DFT results

Q: What does HSE06 give for the (11-20) surface of In5Te2SeS2 in R-3m (8.3 Å film) (remark: doubtful: it includes the strain energy of another functional's geometry)?
A: The surface energy σ is 0.15 J/m^2.

Task: estimate the r2SCAN+D3(BJ)-ATM result for the (100) surface plane of V2ZrCaO8 in I-4m2 (film thickness 7.0 Å).
Answer: surface energy σ 0.64 J/m^2

Q: What does r2SCAN give for the (10-10) surface plane of AlGa2As3 in P31m (film thickness 12.0 Å)?
A: The surface energy σ is 0.71 J/m^2.

Task: estimate the r2SCAN result for the (11-20) surface plane of TiZrAs2 in R3m (film thickness 3.7 Å).
Answer: surface energy σ 1.23 J/m^2

Q: What does PBEsol give for a neutral H vacancy (V_H) in H4MnO2Cl2 in C2/m (36 atoms per supercell) (remark: not the ground state)?
A: The cell spin magnetic moment is 19 μB.

Task: estimate the r2SCAN result for the (11-20) surface plane of NaF3 in R-3m (film thickness 5.6 Å).
Answer: surface energy σ 0.28 J/m^2

Task: estimate the SevenNet-l3i5 (machine-learned potential) result for K4RbF5 in C2/m.
Answer: GH 15.59 GPa, E_VRH 39.47 GPa, Hill-averaged Poisson ratio 0.266, vL (polycrystal) 4.241 km/s, transverse sound velocity vt of the polycrystalline aggregate 2.396 km/s and θD from the mean sound velocity 289.5 K

Q: What does r2SCAN+SOC give for the (110) surface of Ca3Mg4La in P4/mmm (11.1 Å film) (remark: doubtful: it includes the strain energy of another functional's geometry)?
A: The surface energy σ is 0.67 J/m^2.

Task: estimate the r2SCAN result for IrPdGe2 in Pmn21.
Answer: volume 15.8 Å³/atom

Q: What does vdW-DF-cx give for Zr-site Bi (Bi_Zr) in ZrHf3O8 in I-42m (substituted fraction x = 1/5)?
A: The cell spin magnetic moment is 1 μB and the maximum atom-resolved spin moment is 0.171 μB.

Q: What does SCAN+rVV10 give for Ga-site Re (Re_Ga) in hexagonal GaYO3 in P63cm (substituted fraction x = 1/6) (remark: doubtful: it includes the strain energy of another functional's geometry)?
A: The substitution energy E_sub is 4.56 eV.

Q: What does r2SCAN give for Zr-site Sc (Sc_Zr) (site 1 of 3) in Zr5HfN6 in P-6m2 (substituted fraction x = 1/20)?
A: The lattice parameter a is 3.176 Å, the c lattice constant is 16.43 Å, the mean dopant-site bond length (CN = 6) is 2.293 Å and the per-atom volume change ΔV/V0 is -0.223 %.

Task: estimate the SevenNet-l3i5 (machine-learned potential) result for NiIrSrSb2 in P4/nmm.
Answer: volume 22.3 Å³/atom

Task: estimate the PBEsol+D3 result for a neutral Ga vacancy (V_Ga) in GaIn3Se4 in R3m (32 atoms per supercell) (remark: doubtful).
Answer: cell spin magnetic moment 0.953 μB

Q: What does PBE0 give for Ga-site Pb (Pb_Ga) in wurtz-stannite GaCd2AgS4 (substituted fraction x = 1/4)?
A: The theoretical energy gap between occupied and unoccupied states is 1.162 eV, the cell spin magnetic moment is 1 μB and the maximum atom-resolved spin moment is 0.179 μB.

Q: What does HISS give for the (110) surface plane of magnesium boron nitride in P4/mmm (film thickness 8.7 Å)?
A: The valence band maximum below the vacuum level is 4.65 eV.